Simulation summary

Tl3NpF8 [I4/mmm]
functional: r2SCAN
remark: the magnetic order is undecided
net magnetic moment μ: 0.17 Bohr magnetons per atom

CsRb2K2Br5 [Immm]
functional: r²SCAN+rVV10
net magnetic moment μ: 0.00 Bohr magnetons per atom

orthorhombic copper strontium tin selenide [Ama2]
functional: r2SCAN
net magnetic moment μ: 0.00 Bohr magnetons per atom

MgZn2BeTe4 [I-4]
functional: HSEsol
net magnetic moment μ: 0.00 Bohr magnetons per atom

tetragonal Na$_2$TlGaSe$_4$ [I-4]
functional: r²SCAN+rVV10
net magnetic moment μ: 0.00 Bohr magnetons per atom

monoclinic zirconium tritelluride [P2$_1$/m]
functional: r²SCAN+rVV10
net magnetic moment μ: 0.00 Bohr magnetons per atom

LiCuFe2F8 [P-1]
functional: r²SCAN+U
net magnetic moment μ: 0.00 Bohr magnetons per atom

orthorhombic Cs$_2$TiTeSe$_2$ [Cmcm]
functional: HSEsol
net magnetic moment μ: 0.00 Bohr magnetons per atom

KAgCl3 [C2/m]
functional: r²SCAN+rVV10
net magnetic moment μ: 0.00 Bohr magnetons per atom

tetragonal Ti$_2$FeIr$_4$Zn [P4/mmm]
functional: r2SCAN
net magnetic moment μ: 0.56 Bohr magnetons per atom

orthorhombic CaYO(BO$_3$) [Pnma]
functional: r2SCAN
net magnetic moment μ: 0.00 Bohr magnetons per atom

Ti5CSb3 [P63/mcm]
functional: r2SCAN
net magnetic moment μ: 0.00 Bohr magnetons per atom

MgZr2H6 [R-3m]
functional: r2SCAN
net magnetic moment μ: 0.00 Bohr magnetons per atom

trigonal Li$_7$Zn$_5$Sc$_3$S$_{13}$ [P3m1]
functional: r2SCAN
net magnetic moment μ: 0.00 Bohr magnetons per atom

PrRe2B6 [Immm]
functional: PBE
remark: 4f moments left out
net magnetic moment μ: 0.00 Bohr magnetons per atom

K2MgSiS4 [I-4]
functional: r²SCAN+rVV10
net magnetic moment μ: 0.00 Bohr magnetons per atom

rhombohedral FeAlCl$_6$ [R3]
functional: r²SCAN+rVV10
net magnetic moment μ: 0.00 Bohr magnetons per atom

orthorhombic Rb$_2$O$_3$(ClO$_4$) [Pmn2$_1$]
functional: r2SCAN
remark: the magnetic order is undecided
net magnetic moment μ: 0.10 Bohr magnetons per atom

tetragonal Ti$_5$Ni$_4$In [P4/m]
functional: r2SCAN
net magnetic moment μ: 0.00 Bohr magnetons per atom

BaAgSF [P4/nmm]
functional: HSE06
net magnetic moment μ: 0.00 Bohr magnetons per atom

tetragonal SrBeGe [P4/nmm]
functional: r2SCAN
net magnetic moment μ: 0.00 Bohr magnetons per atom

hexagonal BaRu$_2$Ge$_2$ [P6$_2$22]
functional: r2SCAN
net magnetic moment μ: 0.00 Bohr magnetons per atom

LiSr2NiO6 [Fm-3m]
functional: r2SCAN
net magnetic moment μ: 0.30 Bohr magnetons per atom

monoclinic GdYF$_6$ [P2$_1$/m]
functional: r2SCAN
remark: the magnetic order is undecided
net magnetic moment μ: 0.88 Bohr magnetons per atom